Calculated properties

When V substituting for Si at the vacancy-type Frank partial dislocation in Si (No. 227) (Burgers vector 1/3⟨111⟩, line along ⟨110⟩, fault plane (111), core structure: 5/7 ring, with every atom fourfold, one defect per 15.4 Å of line) is calculated with HSE06 on r2SCAN geometries (remark: not checked against measurements), the lowest-formation-energy charge state in the dislocation core, EF at midgap is 0.00 e, the most stable charge state in the bulk with the Fermi level at mid-gap is -1 e and the (0/-1) transition level above the bulk valence band maximum for the defect in bulk material is 0.23 eV.
When interstitial silicon at an a-type threading edge dislocation (TED) in SiC (No. 186) (4H, Burgers vector b = 1/3⟨11-20⟩, dislocation line ∥ [0001], (1-100) glide plane, most stable core found, one defect every 10.1 Å along the dislocation) is calculated with HSE06 on r2SCAN geometries (remark: not checked against measurements), the lowest-formation-energy charge state in the dislocation core, EF at midgap is 0.00 e, the most stable charge state in the bulk with the Fermi level at mid-gap is 2 e, the (+1/0) transition level above the bulk valence band maximum for the defect at the dislocation core is 1.36 eV, the (+3/+2) transition level above the bulk valence band maximum for the defect in bulk material is 0.87 eV and the (+2/0) transition level above the bulk valence band maximum for the defect in bulk material is 2.17 eV.
When an extra Ag atom in hydrogenated amorphous silicon nitride (SiN:H) with 20% H (Fermi level at mid-gap) is calculated with PBEsol on r2SCAN geometries (remark: not checked against measurements; the glass is a bond-switching model; the guest binds to a flaw of the glass in some cells), the thermodynamically stable charge state is 1 e.
We ran HSE06 on r2SCAN geometries on an additional Y atom in organosilicate glass (SiCOH) containing one CH3 group for every three Si (Fermi level at the middle of the band gap) (remark: not checked against measurements; the glass is a bond-switching model; a higher charge may be more stable) and found that its thermodynamically stable charge state is 1 e.